DFT results

[r2SCAN+rVV10] a-Si₃N₄ with 4.3 NH₂/nm² and 4.3 NH/nm², reaction ZrCl4 → ZrCl3* + Cl*, 1.16 nm² cell (remark: one patch of a glass that a learned potential made; the slab has a lower form): Bader atomic charge of the N atom taking part in the reaction, at the transition state = -2.26 e, Bader atomic charge of the Si atom taking part in the reaction, at the transition state = 3.13 e, Bader atomic charge of the Cl atom taking part in the reaction, at the transition state = -0.75 e